Crystal & Symmetry & Case & Method & Result \\
\hline
Ni & - & -1.5% uniaxial strain along [110] & PET-OMat-S (machine-learned potential) & ΔE vs. the undeformed cell 2.095 meV/atom; applied uniaxial stress (σ > 0 for tension) -4.284 GPa \\
ZnSnN$_2$ & R3m & +1% biaxial strain in the (0001) plane & PBEsol & ΔE vs. the undeformed cell 2.463 meV/atom; avg. in-plane stress (+ = tension) 3.047 GPa \\
HfZrO$_4$ & Pmmn & -0.8% uniaxial strain along [100] & SevenNet-l3i5 (machine-learned potential) & ΔE vs. the undeformed cell 0.451 meV/atom; applied uniaxial stress (σ > 0 for tension) -1.572 GPa \\
hexagonal BN & - & -1.5% uniaxial strain along [1-100] & rev-vdW-DF2 & ΔE vs. the undeformed cell 5.481 meV/atom; applied uniaxial stress (σ > 0 for tension) -12.89 GPa \\